| crystal | system | functional | remark | result |
|---|---|---|---|---|
| gaseous Zn(NH2) | name: amidozinc | ωB97M-V//ωB97X-D3(BJ) | - | change in the cation's energy on relaxing from the neutral's geometry -0.08 eV; change in the anion's energy on relaxing from the neutral's geometry -0.06 eV |
| gaseous BMe2(SMe) | name: (methanethiolato)dimethylborane | ωB97M-V//ωB97X-D3(BJ) | - | change in the cation's energy on relaxing from the neutral's geometry -0.38 eV |
| gaseous Co(CO)2(NO)(OH2) | name: aquadicarbonyl(nitrosyl)cobalt | ωB97M-V//ωB97X-D3(BJ) | spin-contaminated | change in the cation's energy on relaxing from the neutral's geometry -1.15 eV |
| gaseous SiBr3I | name: tribromoiodosilane | ωB97M-V//ωB97X-D3(BJ) | - | change in the cation's energy on relaxing from the neutral's geometry -0.42 eV; change in the anion's energy on relaxing from the neutral's geometry -1.12 eV |
| gaseous SeI4 | name: selenium tetraiodide | ωB97M-V//ωB97X-D3(BJ) | - | change in the cation's energy on relaxing from the neutral's geometry (the cation is rearranged) -1.06 eV; change in the anion's energy on relaxing from the neutral's geometry (the anion is rearranged) -1.14 eV |
| gaseous BeF2 | name: beryllium difluoride | ωB97M-V//ωB97X-D3(BJ) | - | change in the cation's energy on relaxing from the neutral's geometry -0.28 eV |
| gaseous AlCl2 | name: aluminium dichloride | ωB97M-V//ωB97X-D3(BJ) | - | change in the cation's energy on relaxing from the neutral's geometry -1.00 eV; change in the anion's energy on relaxing from the neutral's geometry -0.52 eV |
| gaseous SrMe2 | name: dimethylstrontium | ωB97M-V//ωB97X-D3(BJ) | - | change in the cation's energy on relaxing from the neutral's geometry -0.51 eV; change in the anion's energy on relaxing from the neutral's geometry -0.05 eV |
| gaseous WCp(NO) | name: (cyclopentadienyl)(nitrosyl)tungsten | ωB97M-V//ωB97X-D3(BJ) | a ground state's spin is unsure; spin-contaminated | change in the cation's energy on relaxing from the neutral's geometry -0.18 eV; change in the anion's energy on relaxing from the neutral's geometry -0.15 eV |
| gaseous Ge(SH)3 | name: tris(sulfanyl)germanium | ωB97M-V//ωB97X-D3(BJ) | - | change in the cation's energy on relaxing from the neutral's geometry -1.06 eV; change in the anion's energy on relaxing from the neutral's geometry -0.81 eV |
| gaseous MnO3 | name: manganese trioxide | ωB97M-V//ωB97X-D3(BJ) | spin-contaminated | change in the cation's energy on relaxing from the neutral's geometry (the cation is rearranged) -2.12 eV |
| gaseous CF3CF=CHF | name: (Z)-1,2,3,3,3-pentafluoropropene | ωB97M-V//ωB97X-D3(BJ) | - | change in the cation's energy on relaxing from the neutral's geometry -0.52 eV |
| gaseous SbHCl2 | name: dichlorohydridoantimony | ωB97M-V//ωB97X-D3(BJ) | - | change in the cation's energy on relaxing from the neutral's geometry (the cation is rearranged) -1.09 eV; change in the anion's energy on relaxing from the neutral's geometry -1.62 eV |
| gaseous InMe(hfac) | name: (hexafluoroacetylacetonato)(methyl)indium | ωB97M-V//ωB97X-D3(BJ) | - | change in the cation's energy on relaxing from the neutral's geometry -1.26 eV; change in the anion's energy on relaxing from the neutral's geometry -0.61 eV |
| gaseous HfF2Cl2 | name: dichlorodifluorohafnium | ωB97M-V//ωB97X-D3(BJ) | - | change in the cation's energy on relaxing from the neutral's geometry -0.74 eV |
| gaseous Si(vinyl) | name: vinylsilicon | ωB97M-V//ωB97X-D3(BJ) | - | change in the cation's energy on relaxing from the neutral's geometry -0.27 eV; change in the anion's energy on relaxing from the neutral's geometry -0.03 eV |
| gaseous SiBr(OMe)2 | name: bromodimethoxosilicon | ωB97M-V//ωB97X-D3(BJ) | - | change in the cation's energy on relaxing from the neutral's geometry -1.48 eV; change in the anion's energy on relaxing from the neutral's geometry -1.08 eV |
| gaseous Si(OH) | name: hydroxosilicon | ωB97M-V//ωB97X-D3(BJ) | - | change in the cation's energy on relaxing from the neutral's geometry -0.40 eV; change in the anion's energy on relaxing from the neutral's geometry -0.09 eV |
| gaseous CdO | name: cadmium monoxide | ωB97M-V//ωB97X-D3(BJ) | spin-contaminated; the neutral has a lower form | change in the cation's energy on relaxing from the neutral's geometry -0.04 eV |
| gaseous HfCl3(NSi2H6) | name: trichloro(disilylamido)hafnium | ωB97M-V//ωB97X-D3(BJ) | - | change in the cation's energy on relaxing from the neutral's geometry -0.71 eV; change in the anion's energy on relaxing from the neutral's geometry -0.77 eV |
| gaseous YH2 | name: yttrium dihydride | ωB97M-V//ωB97X-D3(BJ) | - | change in the cation's energy on relaxing from the neutral's geometry -0.10 eV; change in the anion's energy on relaxing from the neutral's geometry -0.02 eV |
| gaseous HfCl(OH)2 | name: chlorodihydroxohafnium | ωB97M-V//ωB97X-D3(BJ) | - | change in the cation's energy on relaxing from the neutral's geometry -0.25 eV; change in the anion's energy on relaxing from the neutral's geometry -0.14 eV |
| gaseous FeI2(CO) | name: carbonyldiiodoiron | ωB97M-V//ωB97X-D3(BJ) | spin-contaminated | change in the cation's energy on relaxing from the neutral's geometry (the cation is rearranged) -0.29 eV |
| gaseous GeMe2I | name: iododimethylgermanium | ωB97M-V//ωB97X-D3(BJ) | - | change in the cation's energy on relaxing from the neutral's geometry -0.97 eV; change in the anion's energy on relaxing from the neutral's geometry -0.85 eV |
| gaseous GeH2Et | name: ethyldihydridogermanium | ωB97M-V//ωB97X-D3(BJ) | - | change in the cation's energy on relaxing from the neutral's geometry -0.82 eV; change in the anion's energy on relaxing from the neutral's geometry -0.60 eV |
| gaseous TiCl3(OH) | name: trichloro(hydroxo)titanium | ωB97M-V//ωB97X-D3(BJ) | - | change in the cation's energy on relaxing from the neutral's geometry -0.61 eV; change in the anion's energy on relaxing from the neutral's geometry -0.66 eV |
| gaseous SiFClI2 | name: chlorofluorodiiodosilane | ωB97M-V//ωB97X-D3(BJ) | - | change in the cation's energy on relaxing from the neutral's geometry -0.43 eV; change in the anion's energy on relaxing from the neutral's geometry -1.36 eV |
| gaseous SOF2 | name: thionyl fluoride | ωB97M-V//ωB97X-D3(BJ) | - | change in the cation's energy on relaxing from the neutral's geometry -0.38 eV |
| gaseous WH2Cl | name: chlorodihydridotungsten | ωB97M-V//ωB97X-D3(BJ) | - | change in the cation's energy on relaxing from the neutral's geometry -0.19 eV; change in the anion's energy on relaxing from the neutral's geometry -0.44 eV |
| gaseous BF(OH) | name: fluoro(hydroxo)boron | ωB97M-V//ωB97X-D3(BJ) | - | change in the cation's energy on relaxing from the neutral's geometry -1.71 eV; change in the anion's energy on relaxing from the neutral's geometry -0.29 eV |
| gaseous SiCl3(SH) | name: trichloro(sulfanyl)silane | ωB97M-V//ωB97X-D3(BJ) | - | change in the cation's energy on relaxing from the neutral's geometry -0.44 eV |
| gaseous BBr3(PMe3) | name: tribromo(trimethylphosphine)boron | ωB97M-V//ωB97X-D3(BJ) | - | change in the cation's energy on relaxing from the neutral's geometry -0.51 eV |